{"compound": "Al3Zr", "space_group": "Pm-3m", "system": "Zr on Al's site", "method": "PBEsol + dilute-defect thermodynamics", "remark": "not checked against measurements", "effective energy of formation of the defect at low temperature, stoichiometric crystal [eV]": 0.91}
{"compound": "CaSi", "space_group": "#63", "system": "off-center Si_Ca", "method": "PBEsol + dilute-defect thermodynamics", "remark": "not checked against measurements", "effective energy of formation of the defect at low temperature, stoichiometric crystal [eV]": 1.94}